First-principles data

Q: What does BSE on r2SCAN give for Zn₂TaN₃ [Cmc2₁] (element: N, site: N1)?
A: The BSE core-exciton binding energy of the first N K-edge peak is -1.3 eV and the linear dichroism at the N 1s absorption edge is 3.40 Mb.